The (100) surface of Sb5Se5S2 (space group C2/m) (6.6 Å film) was studied in PET-OMat-S (machine-learned potential), where its surface formation energy equals 0.3 J m⁻². Within r²SCAN, the (11-20) surface of SnGe3Se3Te (space group R3m) (4.0 Å film) is found to have a surface formation energy of 0.2 J m⁻². Within LDA, the (110) surface of Rb2KCoH6 (space group Fm-3m) (11.7 Å film) (remark: doubtful: it includes the strain energy of another functional's geometry) is found to have a surface formation energy of 0.5 J m⁻². intermetallic YAuAgIn (110) (space group F-43m) (9.7 Å film) was studied in r²SCAN, where its surface formation energy equals 1.0 J m⁻². The (010) surface of Cd2ZnS2Te (space group Cm) (8.3 Å film) was studied in HSE06, where its surface formation energy equals 0.3 J m⁻². Within r²SCAN, intermetallic TaPd (110) (space group P4/mmm) (7.9 Å film) is found to have a surface formation energy of 2.6 J m⁻². Within LDA, the (100) surface of Ca2Zr3O8 (space group C2/m) (5.2 Å film) (remark: doubtful: it includes the strain energy of another functional's geometry) is found to have a surface formation energy of 0.9 J m⁻². Within GGA-PBEsol, intermetallic WFe2Ni (100) (space group I-4m2) (7.2 Å film) is found to have a surface formation energy of 3.3 J m⁻². Within BEEF-vdW, intermetallic ScTaGa (001) (space group P4/nmm) (14.9 Å film) (remark: doubtful: it includes the strain energy of another functional's geometry) is found to have a surface formation energy of 1.0 J m⁻². MgPd7Sb2As2 (100) (space group C2/m) (8.1 Å film) was studied in r2SCAN+SOC (remark: doubtful: it includes the strain energy of another functional's geometry), where its surface formation energy equals 0.9 J m⁻². Within MS-B86bl, SrBeAsH (11-20) (space group P3m1) (9.9 Å film) (remark: doubtful: it includes the strain energy of another functional's geometry) is found to have a surface formation energy of 0.6 J m⁻². Within EAM (force field), intermetallic AgCu9 (100) (space group Cmmm) (3.6 Å film) is found to have a surface formation energy of 1.3 J m⁻². cesium tetrahydridoborate (001) (space group F-43m) (10.8 Å film) was studied in PET-OMAD-S (machine-learned potential), where its surface formation energy equals 0.1 J m⁻². Within HSE06, intermetallic MnCo3 (100) (space group I4/mmm) (5.2 Å film) (remark: doubtful: it includes the strain energy of another functional's geometry) is found to have a surface formation energy of 1.3 J m⁻². Within LDA, MgZn4S3Te2 (11-20) (space group R3m) (8.0 Å film) (remark: doubtful: it includes the strain energy of another functional's geometry) is found to have a surface formation energy of 0.4 J m⁻². The (100) surface of CaZrV2O8 (space group I-4m2) (3.5 Å film) was studied in PET-OMat-S (machine-learned potential), where its surface formation energy equals 0.6 J m⁻².